* ordered Rb2Al2.5In0.5 (space group Imm2, #44): PBEsol+D3(BJ) density of electronic states g(E) within roughly 0.4 eV on either side of the Fermi level 0.176 states/eV per atom
* In2Zn3Ge3N8 (space group Cmm2, #35), neutral Zn_Ge center (site 1 of 2), periodic cell with 32 atoms: DFT-PBEsol density of electronic states g(E) within roughly 0.4 eV on either side of the Fermi level 0.229 states/eV per atom
* TaW5Mo (space group Fmm2), V substituting for W (site 1 of 5), 20% V: MN15-L density of electronic states g(E) within roughly 0.4 eV on either side of the Fermi level 0.536 states/eV per atom
* GaRhHfMg (space group F-43m, #216), neutral V_Ga center, periodic cell with 32 atoms: DFT-r2SCAN density of electronic states g(E) within roughly 0.4 eV on either side of the Fermi level 0.470 states/eV per atom
* cubic Laves phase Co2Ta, Ir_Co center, 1/16 substitution: AM05 density of electronic states g(E) within roughly 0.4 eV on either side of the Fermi level 1.479 states/eV per atom, spin polarization near EF -13.73 %, cell spin magnetic moment 5.887 μ_B, maximum local spin moment 0.422 μ_B
* W2MoVSe8 (space group Pmm2), neutral W vacancy (site 1 of 2), 24-atom cell: DFT-HSE06 (remark: doubtful: a missing or small moment may come from starting with too little spin, or none) density of electronic states g(E) within roughly 0.4 eV on either side of the Fermi level 0.477 states/eV per atom
* ordered Hf2.5Zr0.5C2N (space group P3m1, #156), S_C center (site 1 of 4), 1/16 substitution: DFT-r2SCAN density of electronic states g(E) within roughly 0.4 eV on either side of the Fermi level 0.187 states/eV per atom
* GaZn3Ca (space group I4mm, #107), Sn_Ga center, 1/5 substitution: DFT-HSE06 density of electronic states g(E) within roughly 0.4 eV on either side of the Fermi level 0.332 states/eV per atom